Relaxed structures from a DFT study of Hf on C's site in C (Fd-3m)

They can include metastable forms and reference structures, such as a clean host or a free molecule. Learned potentials proposed many of the starting structures, and made any amorphous part.

A periodic cell (C255Hf, charge +1, net moment 1 μB), relaxed in HSE06:
256
Lattice="-7.0907 7.0907 7.0907 7.0907 -7.0907 7.0907 7.0907 7.0907 -7.0907" pbc="T T T"
C 6.209 6.204 -6.2
C 7.09 5.319 -5.318
C 5.318 7.087 -5.315
C 6.204 4.434 -4.432
C 4.431 6.202 -4.43
C 7.972 6.204 -4.436
C 6.2 7.97 -4.428
C 8.853 5.32 -3.556
C 3.546 3.546 -3.545
C 7.09 3.549 -3.545
C 5.319 5.317 -3.546
C 7.087 7.087 -3.546
C 5.308 8.843 -3.536
C 6.207 2.663 -2.657
C 9.759 2.674 -2.652
C 4.435 4.432 -2.663
C 7.973 4.435 -2.661
C 6.202 6.202 -2.659
C 4.426 7.966 -2.653
C 10.643 1.778 -1.767
C 5.318 3.546 -1.773
C 8.86 3.551 -1.77
C 3.553 5.317 -1.78
C 7.087 5.318 -1.773
C 5.317 7.084 -1.768
C 3.542 8.859 -1.77
C 1.769 10.637 -1.771
C 7.094 1.795 -1.75
C 6.208 0.889 -0.882
C 9.761 0.894 -0.868
C 4.434 2.658 -0.888
C 7.977 2.672 -0.873
C 2.674 4.436 -0.902
C 6.204 4.432 -0.886
C 9.738 4.435 -0.893
C 4.434 6.201 -0.886
C 7.971 6.204 -0.888
C 2.658 7.973 -0.885
C 6.204 7.963 -0.873
C 4.427 9.744 -0.877
C 2.651 11.522 -0.879
C 0.003 0 0.002
C 3.546 0.001 -0.001
C 7.091 0.001 0.005
C 10.644 -0.001 0.011
C 1.773 1.772 0
C 5.318 1.773 0.001
C 8.862 1.776 0.007
C 12.408 1.766 0
C 3.549 3.545 0
C 10.625 3.541 -0.005
C 7.089 3.551 0.005
C 1.79 5.313 -0.017
C 5.319 5.317 0.001
C 8.855 5.319 -0.003
C 3.553 7.092 0.001
C 7.088 7.085 0.006
C 1.774 8.864 -0.002
C 0.001 10.641 -0.002
C 3.543 10.637 0.003
C 1.77 12.41 0.002
C 0.961 4.358 0.811
C 2.658 -0.886 0.885
C 6.204 -0.886 0.888
C 9.751 -0.887 0.892
C 0.887 0.885 0.886
C 4.435 0.884 0.885
C 7.975 0.887 0.89
C 11.52 0.88 0.892
C 2.672 2.648 0.891
C 6.204 2.661 0.887
C 9.741 2.655 0.89
C 4.436 4.431 0.886
C 7.973 4.435 0.888
C 2.679 6.205 0.889
C 6.206 6.202 0.89
C 0.881 7.986 0.891
C 4.44 7.981 0.89
C 2.662 9.754 0.889
C 0.885 11.525 0.887
C 3.544 -1.771 1.769
C 7.089 -1.771 1.773
C 10.636 -1.773 1.776
C 1.771 0 1.77
C 5.318 0 1.77
C 8.857 -0.006 1.775
C 10.611 1.747 1.776
C -0.002 1.766 1.774
C 3.552 1.767 1.77
C 7.089 1.774 1.772
C 1.786 3.534 1.775
C 5.32 3.547 1.772
C 8.858 3.545 1.772
C 3.558 5.319 1.778
C 7.09 5.32 1.774
C 1.848 7.135 1.794
C 5.324 7.093 1.775
C 0.005 8.878 1.768
C 3.573 8.888 1.774
C -1.773 10.64 1.773
C 1.774 10.641 1.771
Hf -0.178 5.636 1.951
C -0.872 7.996 2.645
C 2.658 -2.655 2.655
C 6.206 -2.655 2.657
C 9.749 -2.658 2.659
C 4.429 -0.885 2.653
C 7.973 -0.888 2.657
C 2.658 0.885 2.654
C 6.203 0.888 2.654
C 9.736 0.873 2.659
C 0.887 2.644 2.666
C 11.476 2.612 2.658
C 4.435 2.66 2.655
C 7.974 2.66 2.657
C 2.681 4.432 2.67
C 6.206 4.435 2.657
C 9.74 4.427 2.66
C 4.445 6.209 2.665
C 2.716 8.029 2.674
C 0.893 9.761 2.662
C -1.044 4.177 2.816
C 1.222 6.426 2.938
C 3.549 -3.538 3.541
C 7.091 -3.544 3.543
C 5.315 -1.77 3.537
C 8.862 -1.773 3.544
C 3.537 0.001 3.533
C 7.088 0.002 3.539
C 10.631 -0.006 3.546
C 1.772 1.766 3.546
C 5.317 1.779 3.536
C 8.857 1.77 3.543
C 3.556 3.544 3.549
C 10.618 3.532 3.549
C 7.09 3.552 3.539
C 5.326 5.321 3.548
C 8.861 5.318 3.545
C -1.773 8.863 3.545
C -0.009 3.476 3.598
C -1.807 5.274 3.579
C 1.865 5.319 3.628
C 0.056 7.146 3.616
C 3.579 7.103 3.565
C 1.791 8.89 3.557
C 4.425 -2.655 4.42
C 7.977 -2.659 4.427
C 2.638 -0.885 4.41
C 6.198 -0.882 4.418
C 9.749 -0.889 4.429
C 0.88 0.88 4.433
C 4.421 0.895 4.413
C 7.973 0.89 4.423
C 2.658 2.66 4.43
C 6.203 2.673 4.417
C 9.74 2.653 4.436
C 4.443 4.436 4.438
C 7.976 4.433 4.432
C 6.21 6.206 4.434
C -2.656 7.973 4.428
C 4.45 7.986 4.442
C -0.886 2.612 4.477
C -2.69 4.419 4.462
C 0.893 4.426 4.453
C -0.868 6.194 4.451
C 2.729 6.208 4.5
C 0.913 8.028 4.484
C 5.314 -3.546 5.307
C 8.863 -3.545 5.314
C 3.508 -1.771 5.28
C 7.085 -1.772 5.305
C 1.761 -0.001 5.31
C 5.298 0.012 5.284
C 8.862 0.002 5.31
C -0.004 1.748 5.343
C 3.539 1.778 5.311
C 7.088 1.797 5.291
C -1.776 3.532 5.335
C 1.777 3.541 5.329
C 5.322 3.553 5.314
C -3.559 5.314 5.331
C 0.009 5.312 5.334
C 7.094 5.32 5.319
C -5.318 7.091 5.317
C -1.77 7.09 5.319
C 5.33 7.092 5.326
C -3.544 8.863 5.317
C 3.583 5.319 5.355
C 1.796 7.1 5.351
C 4.363 -0.882 6.134
C 6.189 0.938 6.147
C 6.209 -6.206 6.205
C 4.433 -4.431 6.205
C 7.972 -4.443 6.191
C 6.193 -2.659 6.182
C 7.974 -0.886 6.184
C 2.64 0.894 6.193
C 0.883 2.655 6.212
C 4.424 2.674 6.195
C 7.974 2.663 6.201
C -0.888 4.427 6.214
C 2.665 4.435 6.215
C 6.208 4.436 6.205
C -6.203 6.205 6.205
C -2.66 6.202 6.206
C 0.894 6.208 6.218
C 4.453 6.206 6.225
C -4.431 7.977 6.203
C 5.235 -1.771 6.998
C 7.069 0.044 7.016
C 7.088 -3.557 7.077
C 3.512 0.009 7.067
C -1.77 1.77 7.096
C 1.765 1.776 7.092
C 5.306 1.799 7.072
C 0 3.545 7.096
C 3.543 3.551 7.094
C -1.773 5.318 7.093
C 1.776 5.319 7.099
C 5.329 5.32 7.101
C 5.925 -0.665 7.642
C 6.197 -4.446 7.976
C 4.41 -2.664 7.97
C 2.645 -0.883 7.969
C 0.883 0.887 7.979
C 4.379 0.937 7.951
C -0.885 2.66 7.98
C 2.646 2.672 7.977
C 6.201 2.67 7.97
C -2.659 4.433 7.978
C 0.884 4.435 7.98
C 4.433 4.435 7.98
C 5.247 0.055 8.807
C 5.265 -3.615 8.872
C 3.529 -1.779 8.854
C 1.767 0.001 8.863
C 0.001 1.774 8.865
C 3.522 1.795 8.859
C -1.766 3.552 8.864
C 1.767 3.551 8.865
C 4.412 -0.897 9.731
C 2.654 0.889 9.746
C 0.886 2.661 9.749
C 4.429 2.663 9.746
C 0.885 -0.886 9.75
C -0.882 0.888 9.751
C -2.644 2.673 9.75
C 0.003 0 10.636
C 3.544 0 10.633
C -1.763 1.779 10.637
C 1.772 1.773 10.636
C 2.657 -0.889 11.523
C 0.887 0.884 11.519
C -0.883 2.66 11.518
C 2.66 2.658 11.52
C 0.002 1.767 12.402

A periodic cell (C255Hf), relaxed in HSE06:
256
Lattice="-7.0907 7.0907 7.0907 7.0907 -7.0907 7.0907 7.0907 7.0907 -7.0907" pbc="T T T"
C 7.09 5.319 -5.319
C 5.317 7.091 -5.316
C 4.433 6.206 -4.43
C 3.55 3.548 -3.546
C 5.319 5.318 -3.548
C 3.554 7.101 -3.544
C 2.668 2.667 -2.658
C 4.435 4.432 -2.662
C 7.974 4.431 -2.663
C 2.676 6.224 -2.66
C 6.205 6.203 -2.664
C 4.435 7.981 -2.661
C 2.659 9.751 -2.659
C 9.731 2.656 -2.649
C 3.547 1.774 -1.773
C 5.318 3.537 -1.783
C 8.855 3.545 -1.771
C 1.797 3.567 -1.766
C 3.553 5.324 -1.776
C 7.091 5.311 -1.783
C 1.779 7.102 -1.772
C 5.32 7.09 -1.779
C 3.546 8.866 -1.773
C 1.771 10.637 -1.772
C 10.548 1.755 -1.707
C 2.66 0.89 -0.885
C 6.198 0.885 -0.885
C 4.432 2.657 -0.888
C 7.966 2.655 -0.882
C 2.672 4.442 -0.881
C 6.203 4.414 -0.906
C 0.893 6.222 -0.878
C 4.436 6.2 -0.896
C 2.659 7.981 -0.889
C 9.686 0.886 -0.828
C 0.928 2.681 -0.844
C 3.544 0 -0.001
C 7.079 -0.001 0.007
C 10.614 -0.006 0.025
C 1.791 1.779 0.019
C 5.315 1.771 0
C 8.828 1.769 0.032
C 3.549 3.544 0.002
C 7.086 3.537 -0.006
C 0.006 3.567 0.025
C 1.776 5.325 0.005
C 5.321 5.286 -0.035
C 0 7.102 0.007
C 3.545 7.089 -0.008
C 1.767 8.866 -0.005
C -0.001 10.637 -0.001
C 6.204 6.147 0.824
C 2.657 -0.886 0.886
C 6.2 -0.884 0.887
C 9.739 -0.891 0.9
C 13.291 -0.887 0.888
C 0.887 0.89 0.888
C 4.43 0.886 0.887
C 7.957 0.887 0.905
C 11.514 0.885 0.896
C -0.886 2.667 0.896
C 2.669 2.659 0.897
C 6.2 2.655 0.886
C 9.743 2.657 0.894
C 0.89 4.442 0.9
C 4.433 4.424 0.881
C 7.981 4.418 0.877
C -0.888 6.224 0.905
C 2.659 6.207 0.887
C 0.883 7.981 0.887
C 4.434 7.968 0.869
C 2.649 9.742 0.877
C -0.887 9.751 0.887
C 0.885 11.523 0.886
C 5.336 7.026 1.685
C 3.546 -1.772 1.774
C 7.091 -1.764 1.773
C 10.636 -1.775 1.777
C 1.771 0 1.772
C 5.315 0.001 1.774
C 8.856 0.004 1.781
C -0.001 1.774 1.775
C 3.549 1.772 1.777
C 7.08 1.772 1.782
C 10.633 1.774 1.778
C -1.775 3.548 1.778
C 1.774 3.544 1.777
C 5.316 3.54 1.77
C 8.865 3.541 1.774
C -0.004 5.324 1.781
C 3.542 5.313 1.77
C 7.096 5.293 1.751
C -1.772 7.101 1.782
C 1.764 7.089 1.773
C -0.002 8.866 1.774
C 3.538 8.861 1.766
C -1.773 10.632 1.777
C 1.772 10.635 1.774
C 9.756 -2.653 2.661
C 2.649 -2.65 2.667
C 6.213 -2.641 2.662
C 0.883 -0.884 2.658
C 4.431 -0.883 2.659
C 7.981 -0.876 2.664
C -0.887 0.887 2.659
C 2.659 0.886 2.658
C 6.2 0.889 2.663
C 9.749 0.89 2.663
C -2.658 2.658 2.662
C 0.884 2.657 2.66
C 4.432 2.657 2.661
C 7.975 2.658 2.661
C -0.89 4.432 2.663
C 2.652 4.424 2.661
C 6.205 4.422 2.652
C -2.659 6.206 2.661
C 0.876 6.2 2.664
C 4.428 6.192 2.656
C -0.889 7.981 2.663
C 2.641 7.968 2.662
C -2.657 9.748 2.66
C 0.883 9.749 2.659
C -0.887 11.522 2.658
C 3.538 -3.538 3.548
C 1.767 -1.767 3.543
C 5.321 -1.763 3.549
C 8.895 -1.738 3.549
C -0.001 0 3.542
C 3.546 0.001 3.543
C 7.091 0.007 3.549
C -1.773 1.772 3.545
C 1.772 1.771 3.543
C 5.318 1.773 3.546
C 8.863 1.775 3.548
C -3.542 3.541 3.546
C -0.011 3.537 3.547
C 3.542 3.54 3.544
C 7.09 3.543 3.545
C -1.776 5.318 3.548
C 1.737 5.286 3.549
C 5.309 5.306 3.537
C -3.544 7.091 3.545
C -0.007 7.09 3.549
C -1.774 8.863 3.546
C 1.763 8.86 3.549
C -0.002 10.635 3.543
C 7.155 -3.458 3.564
C 3.457 7.026 3.564
C 4.434 -2.641 4.441
C 8.034 -2.596 4.432
C 2.659 -0.884 4.428
C 6.209 -0.875 4.437
C 0.887 0.885 4.427
C 4.435 0.889 4.428
C 7.978 0.892 4.433
C -0.891 2.655 4.43
C 2.658 2.655 4.428
C 6.204 2.659 4.432
C -2.661 4.431 4.432
C 0.866 4.414 4.431
C 4.423 4.422 4.433
C 7.977 4.43 4.428
C 2.596 6.147 4.432
C -0.892 6.203 4.433
C 6.186 6.189 4.414
C -2.659 7.977 4.432
C 0.874 7.972 4.437
C -0.889 9.746 4.428
C 6.409 -4.117 4.637
C 4.116 7.772 4.637
C 3.545 -1.764 5.32
C 7.104 -1.741 5.332
C 1.779 -0.001 5.307
C 5.32 0.007 5.319
C 0 1.77 5.312
C 3.554 1.772 5.308
C 7.09 1.776 5.318
C -1.776 3.544 5.317
C 1.766 3.537 5.315
C 5.317 3.543 5.318
C -3.547 5.319 5.318
C -0.011 5.311 5.319
C 3.523 5.293 5.325
C 7.086 5.321 5.314
C -1.777 7.091 5.318
C 1.741 7.077 5.332
C -0.007 8.86 5.319
C 7.144 -5.251 5.372
C 5.336 -3.458 5.383
C 5.25 7.037 5.372
C 6.186 -6.187 6.22
C 4.428 -4.428 6.217
C 2.659 -2.66 6.202
C 0.893 -0.894 6.187
C 4.436 -0.876 6.209
C -0.882 0.881 6.193
C 2.676 0.887 6.185
C 6.205 0.892 6.206
C -2.659 2.659 6.202
C 0.89 2.655 6.194
C 4.433 2.658 6.203
C 7.974 2.66 6.202
C -4.433 4.433 6.204
C -0.891 4.431 6.202
C 2.649 4.418 6.209
C 6.2 4.43 6.205
C -2.661 6.207 6.202
C 0.868 6.197 6.212
C 4.409 6.162 6.247
C 6.204 -2.596 6.262
C 7.086 -7.087 7.088
C 5.309 -5.309 7.103
C 3.542 -3.542 7.096
C 1.776 -1.777 7.084
C 5.321 -1.738 7.123
C 0.013 -0.014 7.06
C 3.553 0.004 7.085
C -1.77 1.769 7.081
C 1.804 1.769 7.056
C 5.319 1.775 7.091
C -3.545 3.544 7.091
C 0.001 3.545 7.083
C 3.546 3.541 7.093
C -5.321 5.32 7.089
C -1.776 5.323 7.086
C 1.765 5.314 7.095
C 5.311 5.299 7.11
C 0.944 0.886 7.914
C 4.433 -2.653 7.985
C 2.672 -0.891 7.967
C 4.435 0.89 7.977
C -0.877 2.656 7.959
C 2.666 2.657 7.971
C -2.652 4.441 7.968
C 0.883 4.431 7.978
C 4.431 4.421 7.988
C 1.797 -0.006 8.842
C 0.064 1.755 8.776
C 3.549 -1.775 8.865
C 3.55 1.774 8.861
C 1.777 3.548 8.861
C -1.771 3.552 8.857
C -0.682 0.681 9.435
C 2.669 -2.669 9.75
C 0.928 -0.928 9.727
C 2.668 0.885 9.742
C -2.722 2.722 9.688
C 0.898 2.662 9.747
C 1.791 -1.792 10.63
C 0.054 -0.054 10.569
C 1.785 1.781 10.628
Hf -1.519 1.518 10.891
C 2.66 -0.887 11.519
C 0.901 0.904 11.505
C 1.769 0.004 12.405
C 0.88 -0.88 13.289

A periodic cell (C255Hf, charge -1, net moment 1 μB), relaxed in HSE06:
256
Lattice="-7.0907 7.0907 7.0907 7.0907 -7.0907 7.0907 7.0907 7.0907 -7.0907" pbc="T T T"
C 7.082 5.325 -5.319
C 5.316 7.092 -5.317
C 6.201 4.433 -4.431
C 9.696 4.479 -4.432
C 4.433 6.206 -4.43
C 10.571 3.599 -3.576
C 8.834 5.344 -3.55
C 3.551 3.547 -3.544
C 7.084 3.547 -3.547
C 5.317 5.32 -3.545
C 3.553 7.099 -3.544
C 2.67 2.663 -2.655
C 4.434 4.433 -2.659
C 7.968 4.436 -2.662
C 2.674 6.22 -2.659
C 6.202 6.206 -2.66
C 4.434 7.981 -2.66
C 3.551 1.774 -1.771
C 7.084 1.771 -1.771
C 5.319 3.541 -1.777
C 8.855 3.544 -1.773
C 1.798 3.557 -1.761
C 3.553 5.325 -1.772
C 7.088 5.315 -1.777
C 1.777 7.097 -1.773
C 5.319 7.092 -1.774
C 3.545 8.865 -1.774
C 10.571 1.742 -1.719
C 2.667 0.889 -0.882
C 6.201 0.886 -0.885
C 4.434 2.659 -0.885
C 7.968 2.656 -0.882
C 11.524 2.651 -0.881
C 2.672 4.438 -0.879
C 6.203 4.421 -0.897
C 9.751 4.428 -0.89
C 0.891 6.214 -0.881
C 4.435 6.205 -0.889
C 2.655 7.981 -0.891
C 4.428 9.752 -0.891
C 9.696 0.886 -0.839
C 0.939 2.66 -0.839
C -0.001 0.003 0.001
C 3.547 0.005 -0.002
C 7.082 -0.001 0.007
C 10.624 -0.008 0.018
C 1.801 1.778 0.027
C 5.317 1.773 0.002
C 8.834 1.768 0.027
C 3.553 3.546 0.007
C 7.088 3.54 -0.002
C 10.636 3.542 0.001
C 0.011 3.554 0.018
C 1.777 5.323 0.005
C 5.322 5.298 -0.02
C -0.003 7.096 0.003
C 3.545 7.094 0
C 1.743 8.868 -0.026
C 3.533 10.644 -0.018
C 6.204 6.165 0.848
C 2.605 9.75 0.84
C 2.653 -0.876 0.882
C 6.2 -0.884 0.887
C 9.744 -0.891 0.897
C 13.291 -0.886 0.889
C 0.89 0.89 0.891
C 4.433 0.888 0.889
C 7.961 0.887 0.902
C 11.519 0.884 0.891
C -0.884 2.661 0.891
C 2.674 2.659 0.902
C 6.202 2.658 0.889
C 9.745 2.655 0.891
C 0.891 4.436 0.897
C 4.435 4.429 0.887
C 7.982 4.422 0.882
C -0.888 6.215 0.897
C 2.66 6.208 0.891
C 0.877 7.98 0.882
C 4.433 7.985 0.882
C 0.872 11.529 0.88
C 5.345 7.048 1.73
C 3.48 8.894 1.719
C 3.533 -1.755 1.765
C 7.09 -1.772 1.776
C 10.638 -1.775 1.778
C 1.768 0.006 1.774
C 5.316 0.001 1.774
C 8.858 0.001 1.779
C 0 1.774 1.775
C 3.553 1.774 1.781
C 7.082 1.771 1.781
C 10.635 1.771 1.775
C -1.772 3.544 1.774
C 1.777 3.545 1.779
C 5.319 3.544 1.774
C 8.867 3.539 1.774
C -0.003 5.321 1.778
C 3.545 5.317 1.776
C 7.102 5.3 1.765
C -1.772 7.095 1.778
C 1.764 7.092 1.774
C -0.006 8.865 1.771
C -1.775 10.631 1.778
C 1.746 10.647 1.762
C 4.2 9.965 2.444
C 6.202 -2.654 2.667
C 9.758 -2.655 2.662
C 0.87 -0.871 2.66
C 4.428 -0.882 2.657
C 7.98 -0.882 2.663
C -0.89 0.89 2.66
C 2.659 0.888 2.661
C 6.201 0.887 2.663
C 9.75 0.888 2.661
C -2.657 2.655 2.66
C 0.885 2.658 2.661
C 4.434 2.658 2.663
C 7.976 2.657 2.661
C -0.888 4.43 2.661
C 2.655 4.427 2.663
C 6.207 4.427 2.657
C -2.656 6.203 2.659
C 0.877 6.2 2.662
C 4.433 6.2 2.667
C -0.89 7.979 2.661
C 2.638 7.979 2.661
C -2.657 9.748 2.661
C 0.874 9.753 2.656
C 5.317 -1.77 3.546
C -0.008 0.008 3.544
C 3.544 0.002 3.544
C 7.09 0.002 3.547
C -1.773 1.773 3.546
C 1.772 1.773 3.546
C 5.317 1.773 3.546
C 8.863 1.773 3.546
C -3.538 3.537 3.544
C -0.008 3.537 3.547
C 3.545 3.543 3.547
C 7.09 3.543 3.544
C -1.773 5.316 3.546
C 5.317 5.315 3.546
C -3.54 7.089 3.544
C -0.006 7.089 3.547
C -1.773 8.863 3.546
C 1.757 8.863 3.546
C 7.155 -3.492 3.576
C 8.892 -1.746 3.55
C 1.743 5.292 3.55
C 3.48 7.037 3.576
C 4.433 -2.654 4.424
C 8.03 -2.612 4.433
C 2.655 -0.882 4.428
C 6.207 -0.882 4.434
C 0.885 0.888 4.43
C 4.434 0.887 4.428
C 7.976 0.888 4.431
C -0.89 2.655 4.431
C 2.659 2.657 4.431
C 6.201 2.658 4.428
C 9.75 2.658 4.43
C -2.658 4.43 4.431
C 0.87 4.416 4.432
C 4.428 4.427 4.434
C 7.98 4.427 4.428
C -4.424 6.2 4.429
C -0.89 6.203 4.432
C 2.605 6.157 4.433
C 6.202 6.2 4.424
C -2.657 7.979 4.43
C 0.874 7.973 4.436
C -0.89 9.748 4.43
C 2.638 9.748 4.43
C 6.435 -4.217 4.647
C 4.2 7.762 4.647
C 3.545 -1.772 5.315
C 7.102 -1.755 5.326
C 1.777 0.001 5.312
C 5.319 0.001 5.317
C 0 1.771 5.316
C 3.553 1.771 5.31
C 7.082 1.774 5.31
C -1.775 3.544 5.317
C 1.768 3.539 5.318
C 5.316 3.544 5.317
C 8.858 3.545 5.312
C -3.544 5.321 5.313
C -0.008 5.311 5.319
C 3.533 5.3 5.326
C 7.09 5.317 5.315
C -5.311 7.092 5.317
C -1.775 7.095 5.313
C 1.746 7.079 5.33
C 7.155 -5.288 5.372
C 5.345 -3.503 5.361
C 5.29 7.048 5.361
C 6.202 -6.196 6.209
C 6.204 -2.62 6.244
C 0.891 -0.891 6.195
C 4.435 -0.884 6.204
C -0.884 0.884 6.2
C 2.674 0.887 6.189
C 6.202 0.888 6.202
C 0.89 2.655 6.2
C 4.433 2.658 6.202
C 7.961 2.659 6.189
C -4.438 4.436 6.195
C -0.891 4.431 6.202
C 2.653 4.422 6.209
C 6.2 4.429 6.204
C -2.658 6.215 6.194
C 0.872 6.198 6.211
C 4.431 6.165 6.244
C 5.317 -5.318 7.094
C 1.777 -1.778 7.086
C 5.322 -1.752 7.111
C 0.011 -0.008 7.073
C 3.553 -0.001 7.084
C -1.773 1.773 7.088
C 1.801 1.768 7.064
C 5.317 1.773 7.089
C -0.001 3.542 7.09
C 3.547 3.54 7.094
C 7.082 3.546 7.084
C -5.324 5.323 7.086
C -1.778 5.338 7.071
C 1.767 5.313 7.096
C 5.313 5.298 7.111
C 0.939 0.886 7.93
C -2.66 4.471 7.938
C 4.435 -2.659 7.98
C 2.672 -0.893 7.97
C 4.434 0.886 7.976
C -0.889 2.651 7.973
C 2.667 2.656 7.973
C 6.201 2.659 7.976
C 0.884 4.428 7.981
C 4.432 4.421 7.988
C 0.064 1.742 8.81
C -1.801 3.588 8.821
C 3.553 -1.779 8.863
C 1.798 -0.011 8.852
C 3.55 1.771 8.862
C 1.78 3.544 8.864
C -0.656 0.671 9.535
C 0.939 -0.933 9.749
C 2.67 0.883 9.746
C 2.674 -2.675 9.75
C 0.907 2.657 9.752
C 1.801 -1.799 10.631
C 0.064 -0.053 10.606
Hf -1.773 1.773 10.636
C 1.787 1.773 10.636
C 0.907 0.888 11.521
C 0.884 -0.882 13.291
